First-principles data

crystal & symmetry & experiment & functional & result \\
\hline
C$_{32}$H$_{32}$N$_2$O$_4$Zn & C2 & - & r2SCAN+rVV10 shifted to the HSE06 gap & refractive index n for 589 nm light polarised nearly normal to the b–c plane 1.77; refractive index along the b axis at 589 nm 1.81; refractive index at 589 nm at 7° to the c axis 2.09 \\
Ca$_5$(PO$_4$)$_3$Br & P6$_3$/m & refractive index = 1.682 (apatite, at 589 nm, in the basal plane), refractive index = 1.694 (apatite, at 589 nm, along c) & r2SCAN shifted to the HSE06 gap & real part of the refractive index at 589 nm with the electric field perpendicular to c 1.73; RI at 589 nm (along c) 1.75 \\
NiIn$_2$S$_4$ & Imma & - & r2SCAN shifted to the HSE06 gap & RI at 589 nm (along a) 3.01; refractive index along the b axis at 589 nm 3.23; RI at 589 nm (along c) 3.18 \\
Li2PbMnF6 & R3 & - & r2SCAN+U shifted to the HSE06 gap & real part of the refractive index at 589 nm with the electric field perpendicular to c 1.66; RI at 589 nm (along c) 1.65 \\
Cs3UBr2Cl6 & C2/m & - & r2SCAN+U shifted to the HSE06 gap & refractive index at 589 nm at 28° to the c axis 1.91; refractive index along the b axis at 589 nm 1.94; n (λ = 589 nm, E at 27° to a) 2.21 \\
PmScS$_3$ & Pnma & - & r2SCAN shifted to the HSE06 gap & RI at 589 nm (along a) 2.85; refractive index along the b axis at 589 nm 2.76; RI at 589 nm (along c) 2.78 \\
Rb$_3$TiCl$_4$F$_2$ & I4/mmm & - & r2SCAN+U+rVV10 shifted to the HSE06 gap & real part of the refractive index at 589 nm with the electric field perpendicular to c 1.61; RI at 589 nm (along c) 1.58 \\
Tl₂CeGeSe₄ & P2/m & - & r2SCAN+rVV10 shifted to the HSE06 gap & refractive index along the b axis at 589 nm 3.83; refractive index at 589 nm at 49° to the c axis 3.89; n (λ = 589 nm, E at 32° to a) 4.30 \\